Simulation summary

We ran r2SCAN+rVV10 on the band of the O-H stretch of weakly hydrogen-bonded OH bonded to Si (the lower in wavenumber of 2 such; 4 modes per cell) at the reacting site after the step O-MoOCl3* + NH3 → O-MoOCl2(NH2)* + HCl (earlier: MoOCl4 binds at O-H and loses Cl as HCl) on α-cristobalite SiO2(101) with 4.9 single silanols per nm² (1.6 nm² cell) (remark: the product may have lower forms) and found that its mean length of the stretching bonds is 0.968 Å, its Cartesian force constant between the bond's two atoms (along the bond) is 47.1 eV/Å² and its hydrogen-bond length from H to Cl or O is 2.35 Å.
We ran rev-vdW-DF2 on the band of the antisymmetric Pt-C stretch of CH bonded to two C and Pt (mixed with the skeletal bend at CH bonded to two C and Pt; one mode per cell) at the reacting site after the step Pt(MeCp)Me3 → C9H15Pt* + H* (Pt(MeCp)Me3 dissociates at a C-H bond of the ring's methyl) on iridium(111) carrying a quarter monolayer of oxygen in fcc hollows, (2×2) (1.0 nm² cell) (remark: the product may have lower forms) and found that its mean length of the stretching bonds is 2.351 Å.
We ran r2SCAN+rVV10 on the band of the Si-C stretch of CH2 bonded to C and Si (2 modes per cell) at the reacting site after the step N-H* + Si(nPr)Cl3 → N-Si(nPr)Cl2* + HCl on (0001)-oriented β-Si3N4 with 6.0 NH2 and 6.0 NH surface species per nm² (1.5 nm² cell) (remark: the product may have lower forms) and found that its mean length of the stretching bonds is 1.853 Å, its Cartesian force constant between the bond's two atoms (along the bond) is 15.2 eV/Å² and its share of the named motion in the band is 29 %.
When the band of the Si-Si stretch of SiH2 bonded to two Si (mixed with the Si-Si stretch of SiH3 bonded to Si; one mode per cell) at the reacting site after the step Si2H6(g) → Si2H5* + H* (at an adatom and the nearest rest atom (bare Si and bare Si)) on bare Si(111)-2×2 with adatoms (1.5 nm² cell) is calculated with rev-vdW-DF2 (remark: the product may have lower forms), the mean length of the stretching bonds is 2.357 Å.
We ran r2SCAN+rVV10 on the band of the Al-O stretch of O bonded to Al and two Zn (mixed with the skeletal bend at Zn bonded to four O; one mode per cell) at the reacting site before the step O-AlCl2* + H2O → O-AlCl(OH)* + HCl (earlier: AlCl3 monomer binds at O-H and loses Cl as HCl) on amorphous InGaZnO4 with a surface OH density of 6.9 nm⁻² (1.2 nm² cell) (remark: one small patch, and a learned potential made the glass) and found that its mean length of the stretching bonds is 1.727 Å, its Cartesian force constant between the bond's two atoms (along the bond) is 18.8 eV/Å² and its share of the named motion in the band is 57 %.